Simulation summary

Co$_{4}$NbTa in F-43m, #216, Al$_\text{Co}$, 1 in 16; GGA-PBE; unit-cell edge length a: 6.746 angstrom; mean distance between the dopant and its 6 nearest neighbours: 2.397 angstrom; lattice volume change on a per-atom basis: 1.079 %
C in Fd-3m, #227, (110) facet, 8.8 Å film, hydrogen-capped; GGA-PBEsol; EA: 0.98 eV
NiCoTa$_{2}$Si$_{2}$ in R3m, #160, neutral Ni$_\text{Si}$ (next to 3 Co and 1 Ni), 24-atom cell, from the pure elements; GGA-PBEsol; E$_{form}$: 0.39 eV
Ga$_{4}$PN$_{3}$ in P-43m, #215, S$_\text{N}$, 1 in 12; PET-OMAD-S (machine-learned potential); energy of substitution: -0.52 eV